DFT results

Ge, N on a lattice site neighboring an O interstitial defect, +1 charge state, lattice parameters fixed at experimental values | r2SCAN meta-GGA (remark: such values missed their lab check; one k-point can split like atoms by about 0.3 eV) | Ge 2p ΔBE (initial state, defective minus perfect crystal, 2-atom average at 4.0 Å from the defect center): -0.04 eV | Ge 2p ΔBE (initial state, defective minus perfect crystal, 2-atom average at 4.1 Å from the defect center): 0.27 eV | Ge 2p ΔBE (initial state, defective minus perfect crystal, 2-atom average at 4.6 Å from the defect center): 0.23 eV | Ge 2p XPS binding energy shift from the pristine host (initial-state approximation, one atom 5.1 Å away from the defect center): 0.19 eV